Computed values

DFT (LDA) gives HfO2 (polar orthorhombic, No. 29) doped with Y and V on 6.25% and 6.25% of the cation sites respectively (stress-free, one quasi-random Hf28Y2V2O64 cell) (remark: not checked against measurements) an a-axis length of 5.203 Å, a unit-cell dimension along the b axis of 4.974 Å and a unit-cell dimension along the c axis of 5.009 Å. RPBE on rescaled rev-vdW-DF2 geometries predicts that substitutional Pd at the Co site 3.0 Å below the Co/Si-terminated CoSi(100) surface (remark: the same calculation in rev-vdW-DF2 missed its lab check on pure metals; the clean slab may be magnetic) has a ΔE for host + Pd(s) → host with Pd replacing one Co + Co(s, ferromagnetic) of 0.59 eV. CCSD(T)//ωB97X-D3(BJ) gives the gas-phase dissociative electron attachment e⁻ + PtCp(OH) → Pt(OH) + Cp⁻ (remark: not checked against measurements) a thermochemical threshold Eth(0 K) of 1.79 eV. DFT-HSE06 gives interstitial Cl in amorphous In-Ga oxide (In:Ga = 1:1) (mean over sites) (remark: a learned potential made the glass; not checked against measurements; a lower hop is often missed; one hop doesn't show how mobile it is) a minimum Ea for a single Cl hop (q = -1) of 1.39 eV.